Formula  Symmetry  System  Method  Remark  Result
Mo adatom at a close-packed step on Mo(110) with Ta at alternate step-edge sites  -  -  transition-state theory on PBEsol with r2SCAN+rVV10's prefactor  the same calculation in r2SCAN+rVV10 missed its lab check on barriers; the added element's arrangement is assumed  step-down hop rate per path at 25 °C 6.5e-25 s⁻¹; step-down hop rate per path at 100 °C 1.6e-17 s⁻¹; step-down hop rate per path at 250 °C 4.3e-09 s⁻¹; step-down hop rate per path at 400 °C 0.00020 s⁻¹
IrO₂/o-Hf₀.₅Zr₀.₅O₂/IrO₂ stack in short circuit ((001)-oriented Pca2_1 film, O-terminated (100) electrodes)  -  8 cation planes thick, ordered alloy, rutile IrO2 strained to fit the film, abrupt single-domain model, polarization counted from cubic fluorite  r2SCAN+rVV10  this method missed its lab check; includes any change in the interface's bonding  ferroelectric modulation of the electron barrier height (polarisation away from minus towards the electrode) 1.76 eV; electron barrier for polarization away from the electrode minus that for polarization toward it, with the difference scaled to a thick film 3.55 eV; effective screening length 0.287 Å
gas-phase EI fragmentation ScCl₃(C₂H₄) + e⁻ → [ScCl₂(C₂H₄)]⁺ + Cl + 2e⁻  -  -  r2SCAN-D4//ωB97X-D3(BJ)  not checked against measurements  thermochemical reaction threshold ΔE(0 K) 11.63 eV
the reaction Ti(C6H6)2(g) + 2 SiH3N(CH3)2(g) → TiSi2(s) + 2 C6H6(g) + 2 CH3NCH2(g) + 4 H2(g)  -  -  r2SCAN+rVV10//rev-vdW-DF2  this method missed its lab check, putting depositions too far uphill  reaction energy (electronic) 1.46 eV; reaction Gibbs energy at 200 °C with all gaseous species at partial pressures of 1 bar -1.91 eV; reaction Gibbs energy at 300 °C with all gaseous species at partial pressures of 1 bar -2.52 eV; reaction Gibbs energy at 400 °C with all gaseous species at partial pressures of 1 bar -3.13 eV
the transition state of the gas-phase oxidative addition RhCl(PF3)2 + CH3CH2I → Rh(C2H5)ClI(PF3)2  -  singlet path  ωB97X-D3(BJ)  -  interatomic distance R(C-I) of the cleaving bond 2.62 Å; Mayer bond order of the breaking C–I bond 0.48; length of the forming Rh–C bond 2.43 Å; Mayer bond order of the forming Rh-C bond 0.48; length of the forming Rh–I bond 2.56 Å; Mayer bond order of the forming Rh-I bond 0.81
bare Cu(111) following iodine adsorption, 4.6 × 10¹⁴ cm⁻² I added  -  removal of one surface atom as Cu(g), 0.66 nm^2 surface supercell  RPBE//r2SCAN+rVV10  not checked against measurements; an upper bound  removal energy at the easiest site found, with any ligands taken from the surface 3.40 eV
zinc blende SiGe  -  Ge vacancy, an ordered alloy, charge -1, spin 1/2, about Cs symmetry, nucleus: Si with 3 Ge at 2.42 to 2.46 Å, with the most spin  HSE06 hybrid DFT  a lower, rearranged state exists; the state is in doubt; the ground state is unsure  net spin within the atom's Voronoi cell 0.270 electrons; local s-channel spin population (PAW-sphere projection) 0.043 electrons; net p-electron spin within the atom's projector augmented-wave sphere 0.083 electrons
uncovered (111) face of aluminum  -  O atom (bonded to H and C, and to Al of the surface) of intact adsorbed acetic acid, areal coverage of 0.91 per square nanometer  RPBE ΔSCF on r2SCAN+rVV10 geometries  its lab check passed, but had no case like this  O 1s core-level binding energy relative to EF (calibrated against one experimental peak) 533.04 eV
180° DW on (101̄0) in wurtzite-type CuI  -  zigzag inversion domain boundary of IDB* type, (0001) biaxial strain of +3%  r2SCAN+rVV10  -  Cu mean bond length (domain interior) 2.623 Å; mean bond length of Cu at the wall 2.664 Å; ⟨d(Cu)⟩, saddle point of wall motion 2.610 Å
amorphous In-Ga-Zn oxide (In:Ga:Zn = 2:2:1)  -  Ga atom (bonded to 4 O at 1.83 to 1.86 Å) (the 3rd highest in coupling of 3 such), defect-free, quenched sample 8  HSE06 on r2SCAN geometries  such values missed their lab check; a learned potential made the glass  ⁷¹Ga quadrupole coupling constant (C_Q) -10.1 MHz
tetragonal (P42/nmc) HfO2 with Ca on 9.38% of the cation sites and compensating vacancies on 4.69% of the O sites  -  stress-free, one quasi-random Hf29Ca3O61 cell  r2SCAN+rVV10  the tetragonal cell is distorted, and is tetragonal only on average; nearer to cubic than to tetragonal  cell volume normalised by the number of cation sites 33.19 Å^3
two-atom system of uncharged Zr and Hg in free space  -  lowest-lying state found, unrestricted orbitals  scalar-relativistic r2SCAN  -  excess of α over β electrons at an interatomic distance of 1.5 Å 4; excess of α over β electrons at an interatomic distance of 1.6 Å 4; excess of α over β electrons at an interatomic distance of 1.8 Å 4; excess of α over β electrons at an interatomic distance of 2 Å 4; excess of α over β electrons at an interatomic distance of 2.2 Å 4; excess of α over β electrons at an interatomic distance of 2.4 Å 4
dried a-SiO₂ substrate with strained Si exposed at the surface and free OH at 1.4 groups/nm²  -  GeCl4 adsorbed, simulation cell cross-section 1.45 nm²  optB88-vdW//r2SCAN+rVV10  not checked against measurements; one patch of a glass that a learned potential made; the slab has a lower form  molecular E_ads, negative for exothermic adsorption -0.74 eV
RuAl  Pm3̄m  surface step running in the [010] direction on the (100) facet with aluminum termination, unreconstructed, one layer high, from the vicinal (301) surface with terraces 8.9 Å wide, second lowest-energy edge termination in PBEsol at midway chemical potentials, whose least coordinated atom is Al with 8 neighbours, with 0.5 fewer Al atoms per period than the crystal and its terraces would have  DFT (PBEsol)  -  E_step(unrelaxed) − E_step(relaxed) per step period -212 meV; broken-bond count per step-edge repeat length (terrace contribution subtracted, neighbour cut-off 3.09 Å) 2; period along the step edge 2.98 Å; ledge height 2.98 Å
Ni  Fm3̄m  substitutional P impurity  DFT (PBEsol)  the same calculation in RPBE missed its lab check  V_rel -0.9 Å^3; dE_f/dε for biaxial strain in the (111) plane, tension positive 18 meV/%; strain derivative of the defect formation energy under uniaxial tension along [100] 3 meV/%
low-density amorphous InGaZnO₄ (5.53 g/cm³)  -  In atom (neighbours O at 2.06, 2.06, 2.09, 2.18 and 2.23 Å; nearest metal Zn at 2.89 Å; 3.54 Å from the defect) at an O vacancy holding one H (charge 0; as H on metal; the missing O was bonded to 1 In and 2 Ga; nearest metals Ga at 1.6 Å, In at 2.1 Å, Ga at 2.4 Å, In at 3.5 Å and Zn at 3.5 Å)  HSE06 on r2SCAN geometries  not checked against measurements; a learned potential made the glass; this method's Ga and In couplings were 30 to 70% too small in two measured radicals; the isotropic part lacks core polarization; this form is never the stable one in HSE06  ¹¹⁵In isotropic hyperfine coupling constant 29.4 MHz; principal hyperfine parameter Aii of ¹¹⁵In (smallest in magnitude) 23.3 MHz; second-strongest principal hyperfine coupling to the indium-115 nucleus 23.9 MHz; ¹¹⁵In A-tensor principal value (largest by absolute value) 41.0 MHz
polar o-ZrO₂ co-doped on the cation sublattice with La (6.25%) and Ta (6.25%)  -  (001)-oriented film, ε = 0% (biaxial), one Zr₂₈La₂Ta₂O₆₄ special quasirandom structure, monodomain, x1 along the long cell axis, x3 along P referenced to fluorite  r2SCAN meta-GGA  not checked against measurements  e33 -1.69 C/m²; e31 -2.31 C/m²; e32 -1.86 C/m²; e15 -0.34 C/m²; e24 0.78 C/m²
wurtzite AlN  -  C substitutional on N, net spin moment: 1 μB for charge 0, 0 μB for charge -1  r2SCAN meta-GGA  this level is far from its measurements  ΔQ (0/-1) 1.11 amu^½ Å; maximum displacement of any atom between the q = 0 and q = -1 geometries 0.09 Å
an isolated pair of neutral F and Rb atoms  -  lowest electronic state found, relative to the separate atoms  scalar-relativistic r2SCAN  not checked against measurements  potential energy of interaction with the atoms 1 Å apart 49.88 eV; potential energy of interaction with the atoms 1.1 Å apart 30.65 eV; potential energy of interaction with the atoms 1.2 Å apart 18.99 eV; potential energy of interaction with the atoms 1.3 Å apart 11.44 eV; potential energy of interaction with the atoms 1.4 Å apart 6.205 eV; potential energy of interaction with the atoms 1.5 Å apart 2.450 eV
O-covered Ir(111) (0.25 ML, fcc sites, 2×2)  -  surface O atom (bonded to Ir, and to Mo of the adsorbate; 0.8 Å above the adsorbate-free surface's top heavy atom) beside intact adsorbed MoF6, areal coverage of 0.98 per square nanometer  r2SCAN on r2SCAN+rVV10 geometries  partly dissociated, with a bond stretched by over 18%; a bond of the surface opens  Q_Bader of O (ground state) -0.87 e; Bader charge on O in the core-hole state, including the charge of the hole -0.61 e
gaseous ZrMeF  -  name: fluoro(methyl)zirconium  CCSD(T)//ωB97X-D3(BJ)  not checked against measurements  vertical detachment energy of the anion 1.03 eV
a-InGaO (In:Ga = 1:1)  -  In atom (bonded to 4 O and 1 H; to 5 O without the defect; 1.94 Å from the defect) at an O vacancy holding one H (charge +1; as H on metal; the missing O was bonded to 2 In and 1 Ga; nearest metals Ga at 1.7 Å, In at 2.1 Å, In at 2.8 Å, Ga at 3.1 Å and Ga at 3.2 Å)  r2SCAN meta-GGA  not checked against measurements; a learned potential made the glass; without the cell's charged background, about 0.2 eV higher per unit of positive charge; with the core hole its sign may differ  initial-state In 1s core-level binding energy shift relative to the In average in the defect-free film 0.60 eV; ΔEB(In 1s, initial state) with respect to the same site in the defect-free cell 0.75 eV
NiAl  Pm3̄m  [111] tensile test at a constant confining pressure of 8 GPa, other stresses relaxed, stress and strain measured from the hydrostatically compressed state  r2SCAN meta-GGA  -  relative change in volume ΔV/V0 under 1% tensile strain 0.6 %; relative change in volume ΔV/V0 under 2.5% tensile strain 1.4 %; relative change in volume ΔV/V0 under 5% tensile strain 2.9 %; relative change in volume ΔV/V0 under 7.5% tensile strain 4.3 %; relative change in volume ΔV/V0 under 10% tensile strain 5.5 %; relative change in volume ΔV/V0 under 12.5% tensile strain 6.8 %
Si₂N₂O  Cmc2₁  P substitutional on Si, charge +1, atom: Si with 1 O at 1.69 Å and 3 N at 1.71 to 1.72 Å, 3.2 Å from the defect  HSE06 ΔSCF on r2SCAN geometries  such values missed their lab check; the frozen core may make Si's shifts 10 to 20% too large  Si 2p core-electron binding energy shift (ΔCEBE) relative to the pristine lattice 0.96 eV